Computed values

chlorine loss from adsorbed Ti(CH$_3$)Cl$_3$ (Ti(CH$_3$)Cl$_3$* → Ti(CH$_3$)Cl$_2$* + Cl*) on the Si-terminated C54-TiSi$_2$(111) slab carrying 8.8 preadsorbed CH$_3$/nm², 1.36 nm² cell by harmonic transition-state theory on r²SCAN+rVV10//rev-vdW-DF2 (remark: the same calculation in rev-vdW-DF2 missed its lab check on clean surfaces' barriers; the barrier may be too high, as the path starts above the reactants' lowest state; the surface itself rearranges; the layer rearranges into a higher form than its reference, and a lower one may exist; may include a further rebuilding of the surface; may be too fast, as any rise to the separated fragments isn't counted) -> log10(s$_r$) at 300 °C, with s$_r$ the reactive sticking coefficient without blocking by the layer -19.2
non-crystalline In–Ga–Zn oxide with [In]:[Ga]:[Zn] = 5:1:6, O atom (bonded to 1 In and 3 Zn; 3.76 Å from the defect) at an O vacancy (charge 0; the missing O was bonded to 2 In and 2 Zn; nearest metals In at 1.7 Å, Zn at 1.7 Å, In at 2.4 Å, Zn at 2.7 Å and Zn at 3.1 Å) by LAK on r²SCAN geometries (remark: such values missed their lab check; a learned potential made the glass) -> ¹⁷O NMR quadrupolar coupling parameter C_Q -1.34 MHz
polar orthorhombic HfO$_2$ (space group 29) with cation-site Sc at 6.25% and compensating O vacancies on 1.56% of the O sublattice, (001) film at -2% biaxial strain, one quasi-random Hf30Sc2O63 cell, uniform polarization reversal with the polar and spacer layers swapping roles by r2SCAN meta-GGA (remark: the same calculation in r2SCAN+rVV10 missed its lab check; real films switch at far lower fields) -> E$_c$ (intrinsic, max. path slope, forward) 16.2 MV/cm, backward intrinsic coercive field (maximum-slope estimate from the switching path) 15.2 MV/cm
tantalum trialuminide (space group I4/mmm, No. 139), D022 structure, in shear on (001) along [110], other stresses relaxed by r2SCAN meta-GGA (remark: past the first instability in r2SCAN) -> stiffness of the softest long-wavelength acoustic mode at a shear strain of 21% 12.7 GPa
uncoated rutile-phase TiO$_2$(110), ordered monolayer of the alcohol C4H10O (R-OH → RO* + H*, R = butyl, H* on a surface anion), 5.23 molecules per nm², 2 per cell by r²SCAN+rVV10 on rev-vdW-DF2 geometries (remark: this kind of calculation missed its lab check; sensitive to the slab's thickness; such changes were mostly too negative; not every molecule is bonded to the surface; protons moved, so the layer isn't quite the equation's product) -> vacuum level shift ΔE$_{vac}$ on coating, excluding band bending -1.81 eV
rhombohedral dibismuth triselenide (space group R$\bar{3}$m, No. 166), Mn at the Bi position, with the pure elements as reservoirs by r²SCAN+rVV10 with HSE06 band edges (remark: not checked against measurements) -> defect formation energy E^f for a mid-gap Fermi level -0.55 eV, most stable charge state with the Fermi level at midgap -1 e
a 6-atom Nb cluster on Ag(111), lowest form found, unreacted with the surface by r²SCAN+rVV10 (remark: this method missed its lab check) -> average adatom–adatom binding energy per atom of the cluster, isolated-adatom reference (positive = attractive) 2.29 eV, detachment energy of one atom to an isolated adatom 2.72 eV, per-atom energy with the bulk metal as zero 1.91 eV, mean adsorption energy per atom relative to free atoms (positive = exothermic) 4.85 eV, energy cost of dividing into two surface-bound clusters with 4 and 2 atoms 2.38 eV, energy cost of dividing into two surface-bound clusters with 3 and 3 atoms 2.84 eV
cleavage of the Si–O bond by aqueous OH⁻ in the Si(OSiH$_3$)F$_2$-OSiH$_3$ cluster model of SiO$_2$, 1 further explicit water, etchant at 1 mol/L, associative path by r²SCAN-D4/SMD//B3LYP-D4 (remark: this method missed its lab check; with so few waters the barrier may be far off) -> activation free energy at 25 °C (largest rise from the reactants or any earlier minimum) 59.4 kJ mol⁻¹, base-10 logarithm of the per-bond Eyring rate in s⁻¹ at 25 °C and an etchant concentration of 1 mol L⁻¹ 2.4
HfO$_2$, tetragonal, S.G. P42/nmc, cation sites 3.12% Si and 3.12% Ce, stress-free, one quasi-random Hf30SiCeO64 cell by DFT (PBEsol) (remark: the same calculation in r2SCAN+rVV10 missed its lab check; the tetragonal cell is distorted, and is tetragonal only on average) -> ΔE vs. Pca2_1 7.9 meV per formula unit
α-cristobalite SiO2(101) with 4.9 single silanols per nm², reaction Zn-O-H* + GaMe3 → Zn-O-GaMe2* + CH4 (next cycle's ligand exchange; following O-H* + ZnMe2 → O-ZnMe* + CH4 and then O-ZnMe* + H2O → O-Zn(OH)* + CH4; the grafted Zn is bonded to one O and one OH of the surface), 1.63 nm² cell by r²SCAN+rVV10 -> vacuum-aligned highest occupied eigenvalue of the initial slab -7.45 eV, slab ε$_{LUMO}$ referenced to the vacuum level (before reaction) -1.85 eV, Δμ$_⊥$ per cell (TS minus unreacted surface, positive toward vacuum) 0.10 e Å
aqueous oxidation of the Ge-H bond of GeH$_2$(SiH$_3$)-H (a SiGe cluster model) by H$_2$O$_2$ with HF, 3 further explicit waters, etchant at 1 mol/L, its parts already together, one-step oxidation by ωB97M-V/C-PCM//B3LYP-D4 (remark: this method missed its lab check; B3LYP-D4 and ωB97M-V disagree, so the saddle may be misplaced; probably too high, as this functional overestimates saddles with a long O-O bond; ωB97M-V's barriers for Ge and SiGe are far above those from measured etch rates) -> activation free energy at 25 °C (largest rise from the reactants or any earlier minimum) 161.2 kJ mol⁻¹, common logarithm of the transition-state theory (TST) rate per bond per second with 1 molar pre-associated etchant at 25 °C -15.4
amorphous indium-gallium oxide (1:2 In:Ga), O atom (bonded to 3 Ga; 2.76 Å from the defect) at an O vacancy (charge 0; the missing O was bonded to 2 In and 1 Ga; nearest metals Ga at 1.6 Å, In at 1.7 Å, In at 2.7 Å, In at 2.9 Å and Ga at 3.4 Å) by LAK on r²SCAN geometries (remark: such values missed their lab check; a learned potential made the glass; the sign means little, as η is near 1) -> ¹⁷O NMR quadrupolar coupling parameter C_Q -4.31 MHz
tungsten(IV) sulfide, primary knock-on tungsten atom, 2H polytype, bonded to 6 S, 150-atom cell at 0 K, at r2SCAN+rVV10's lattice, kicked along [-0.32 1 -0.68 -0.47], 16° from pointing at a bonded neighbour, on a line that passes 0.7 Å from the S atom 2.3 Å ahead, one trajectory after a recoil of 18.8 eV by r²SCAN molecular dynamics -> potential energy relative to the perfect crystal at 92.91 fs 13.31 eV, potential energy relative to the perfect crystal at 139.53 fs 15.17 eV, potential energy relative to the perfect crystal at 213.15 fs 14.11 eV, potential energy relative to the perfect crystal at 314.17 fs 13.86 eV, potential energy relative to the perfect crystal at 473.04 fs 13.30 eV, potential energy relative to the perfect crystal at 706.6 fs 12.36 eV
hydroxylated, reconstructed SrO-terminated (001) surface of tetragonal SrTiO$_3$, with OH bridging two Sr and lattice OH, after replacing 3.3 OH per nm² by Br, reaction OH(surface) + HBr(g) → Br(surface) + H2O(g), 1.21 nm² cell by RPBE//r²SCAN+rVV10 (remark: not checked against measurements) -> mean ΔE$_{rxn}$ from zero up to this coverage -0.97 eV, avg. reaction energy, initial coverage 1.7 nm⁻², final coverage as stated -0.83 eV
bare Ni(111), ordered monolayer of the phosphonic acid C12H27O3P (R-PO(OH)2 → RPO3H* + ½ H2, R = dodecyl), 3.85 molecules per nm², 1 per cell by r²SCAN+rVV10 on rev-vdW-DF2 geometries (remark: not checked against measurements) -> per-molecule reaction energy ΔE$_r$ (from the uncoated surface and gaseous reactant, ΔE$_r$ < 0 favorable) -2.74 eV, substrate workfunction (WF) before SAM deposition 5.00 eV
a bilayer of MoSSe (Se-Mo-S from the bottom) on MoSSe (S-Mo-Se from the bottom) sliding from AbA BcB to AbA CaC stacking, at -2% biaxial strain, sites lettered from the bottom, anions in capitals by r²SCAN+rVV10 (remark: not checked against measurements) -> Frenkel-Kontorova shear soliton energy 0.867 eV/nm, tensile domain wall energy γ$_{DW}$ from the Frenkel-Kontorova model 1.396 eV/nm, tensile DW width (FK model) 7.62 nm
clean RuAl(110) surface, ordered monolayer of C6H6O (R-OH → RO* + ½ H2, R = phenyl), 3.19 molecules per nm², 2 per cell by optB88-vdW on rev-vdW-DF2 geometries (remark: not checked against measurements; r2SCAN+rVV10's magnetism here may be an artefact; a ring has leant over, and binds through its carbons) -> per-molecule reaction energy ΔE$_r$ (from the uncoated surface and gaseous reactant, ΔE$_r$ < 0 favorable) -1.53 eV
amorphous gallium-zinc oxide (5:1 Ga:Zn), O atom (bonded to 3 Ga and 1 Zn; 3.73 Å from the defect) at interstitial H (charge +1; as a hydroxyl; nearest metals Ga at 2.3 Å, Ga at 2.5 Å, Zn at 2.6 Å, Ga at 2.6 Å and Zn at 3.1 Å) by r2SCAN meta-GGA (remark: not checked against measurements; a learned potential made the glass; without the cell's charged background, about 0.2 eV higher per unit of positive charge; with the core hole its sign may differ) -> ΔE$_B$(O 1s, initial state) with respect to the pristine-film O average 0.15 eV, initial-state chemical shift of the O 1s XPS binding energy from the same atom's defect-free value 0.09 eV
NiAl grown by thermal ALD on Al/Ni-terminated NiAl(110) with a Ni(TMEDA)Cl$_2$ → AlI$_3$ → H$_2$ cycle, doses: 10 Pa for 2 s then 100 Pa for 10 s then 100 Pa for 10 s, with 5 s purges, tmeda: tetramethylethylenediamine by a mean-field microkinetic model on rev-vdW-DF2 (worse than guessing on published processes) (remark: this model missed its lab check; the model has no sink for the precursor's carbon, so any that stays limits growth; no growth of NiAl, with solid C favoured; that may be false, as this functional puts deposition too far uphill; not yet steady) -> net Al gain per ALD cycle at a substrate temperature of 200 °C 0.028 atoms/nm², net Ni gain per ALD cycle at a substrate temperature of 200 °C 0.039 atoms/nm²
HfO$_2$(001) (monoclinic, fluorinated, bridging F: 7.6 nm⁻²), surface Hf atom (bonded to 4 O and 2 F, and to F of the adsorbate; 1.0 Å below the adsorbate-free surface's top heavy atom) beside reacted MoF6 (split into F5Mo (on Hf and O) and F (on Hf)), coverage 0.95 per nm² by r²SCAN+rVV10 (remark: one of several forms of this termination; the surface is metastable, as it has a lower form; other products may be lower) -> shortest Hf–O bond length 1.93 angstrom, largest bond length d(Hf–O) 2.26 angstrom, shortest Hf–F bond length 2.08 angstrom, largest bond length d(Hf–F) 2.17 angstrom, d(Hf–F_ads) 2.18 angstrom
hydroxylated wurtzite ZnO(10-10), with 3.0 terminal OH, 3.0 bridging OH and 3.0 H2O per nm², surface O atom (bonded to H and Zn, and to Zn of the adsorbate; accepting an H bond from O; 0.1 Å above the adsorbate-free surface's top heavy atom) beside the adsorbed product of the step O-H* + ZnEt2 → O-ZnEt* + C2H6, coverage 0.75 per nm² by r²SCAN on r²SCAN+rVV10 geometries (remark: the product may have lower forms) -> ground-state q$_{Bader}$(O) -1.28 e, O Bader charge (core-hole state, incl. hole charge) -0.83 e
LaF3(0001), ligand transfer F* + BBr3 → Br* + BFBr2, which hands Br to a top La atom (originally bonded to 9 F), 1.33 nm² cell by r²SCAN+rVV10 -> length of the newly formed Br-La bond in the product 3.24 angstrom
Co(0001) (clean surface), ordered monolayer of the alcohol C10H5F17O (R-OH → RO* + ½ H2, R = 1H,1H,2H,2H-perfluorodecyl), 3.81 molecules per nm², 2 per cell by optB88-vdW on rev-vdW-DF2 geometries (remark: not checked against measurements; uncertain by about 0.2 μB) -> change in slab spin moment due to the molecular overlayer (ferromagnetic state) 0.0 μB per molecule
AlSb (space group F-43m) doped with S to 1.1×10²¹ cm⁻³ (6.25% substitution of Sb), periodic array of neutral dopants, at the undoped r2SCAN+rVV10 lattice, no spin-orbit coupling by HSE06 on r²SCAN geometries (remark: not checked against measurements) -> calculated band gap E$_g$ of the undoped host 1.738 eV
amorphous indium-zinc oxide (2:1 In:Zn), O atom (bonded to 3 In and 1 Zn; 3.04 Å from the defect) at an O vacancy with one H 2.8 Å away (charge -1; as H on metal; the missing O was bonded to 3 In; the metals nearest to the vacant site are In at 1.4 Å, Zn at 2.0 Å, Zn at 2.4 Å, In at 2.5 Å and Zn at 3.2 Å) by r2SCAN meta-GGA (remark: such values missed their lab check; a learned potential made the glass; the structure isn't a minimum in HSE06; it may ionize in a larger cell; metals trap two of the electrons, and in HSE06 such forms are almost never as stable as charge +1; the sign means little, as η is near 1) -> ¹⁷O NMR quadrupolar coupling parameter C_Q -3.05 MHz, EFG tensor asymmetry 0.94
gallium monophosphide, Pd at the Ga position, charge 0, spin 3/2, about Td symmetry, nucleus: Ga with 4 P at 2.36 Å, 5.45 Å from the atom with the most spin, mean of 6 alike by HSE06 hybrid DFT (remark: the ground state is unsure; the isotropic part lacks core polarization) -> gallium-69 contact hyperfine constant 0.40 MHz, ⁶⁹Ga anisotropic hyperfine parameter b (A∥ = a + 2b) 0.10 MHz
layered hexagonal (held flat) GaN with Zn on 8.33% of the cation sites and Ti on 8.33% of the cation sites, clamped to the wurtzite phase's (0001) plane at -2% biaxial strain, one quasi-random Ga40Zn4Ti4N48 cell by r²SCAN+rVV10 (remark: not checked against measurements) -> ΔE vs. wurtzite film 578.9 meV per formula unit
otherwise H-covered Si(110), band of the antisymmetric C-H stretch of CH3 bonded to Si (2 modes per cell) at the reacting site after the step SiH3CH3(g) → SiH2CH3* + H* (at two bonded surface atoms (bare Ge and bare Ge)), 1.3 nm² cell by rev-vdW-DF2 (remark: the product may have lower forms) -> harmonic freq. (intensity-weighted avg.) 3015 1/cm
a shorted capacitor of monoclinic (P21/c) HfO2 (001) between Ta-ended TaN(111) electrodes, 8 cation planes thick, clamped to the polar phase's lattice, twofold axis a along the polar phase's long axis, rock-salt TaN strained to fit the film, abrupt single-domain model by LDA on r²SCAN+rVV10 geometries (remark: the same calculation in HSE06 missed its lab check) -> Schottky barrier for electrons, averaged over the two electrodes 0.43 eV, hole injection barrier averaged over the top and bottom electrodes 3.53 eV
HfSiO4 (space group I41/amd), N on O's site next to Ti on Hf's site, charge 0, spin 1/2, about Cs symmetry, nucleus: N with 1 Si at 1.73 Å, 1 Ti at 2.06 Å and 1 Hf at 2.31 Å, part of the defect and with the most spin by DD-PBE0 on HSE06 geometries -> isotropic hyperfine parameter A$_{iso}$ of ¹⁴N 26.7 MHz, dipolar hyperfine coupling T of ¹⁴N (A∥ = A$_{iso}$ + 2T) 38.7 MHz, C$_Q$(¹⁴N) 5.65 MHz, site spin magnetisation (Voronoi-cell integration) 0.879 electrons
zinc-blende GaAs (space group F-43m), As on Ga's site next to O on As's site, charge 0, spin 1/2, about C3v symmetry, nucleus: Ga with 1 O at 1.98 Å and 3 As at 2.45 to 2.51 Å, 3.82 Å from the atom with the most spin, mean of 3 alike by HSE06 hybrid DFT (remark: this charge is never the stable one; the cell is far too small for this state; the isotropic part lacks core polarization) -> ⁶⁹Ga principal hyperfine coupling constant (smallest in magnitude) 424 MHz, intermediate-magnitude principal value of the ⁶⁹Ga hyperfine tensor 424 MHz, gallium-69 hyperfine parameter along the principal axis of strongest coupling 443 MHz
non-crystalline In–Ga–Zn oxide with [In]:[Ga]:[Zn] = 3:1:1, Ga atom (bonded to 5 O at 1.85 to 2.01 Å), defect-free, quenched sample 8 by LAK on r²SCAN geometries (remark: such values missed their lab check; a learned potential made the glass; the sign means little, as η is near 1) -> ⁷¹Ga quadrupolar coupling constant C_Q 22.5 MHz